Simulation summary

| formula | symmetry | case | theory | result |
|---|---|---|---|---|
| rhombohedral ordered Ge$_{0.25}$Si$_{0.75}$ | R3m, no. 160 | ε$_{biax}$ = +2% in the (0001) plane, all other strains zero | DFT-PBE | lowest ω$_{opt}$(Γ) (< 0 if imaginary) 96.46 cm^-1 |
| LaScY2O6 | R3 | - | r²SCAN+rVV10 | calculated minimum direct energy gap 4.914 eV |
| monoclinic LaYRu$_4$Sb$_4$ | C2/m, no. 12 | +1.5% strain applied along the [001] axis | DFT-PBE | cell volume per atom 21.9 Å3/atom |
| tetragonal PbCaRu$_2$O$_6$ | I$\bar{4}$2m, no. 121 | -3% strain applied along the [100] axis | DFT-PBE | total magnetic moment per atom 0.34 Bohr magnetons per atom |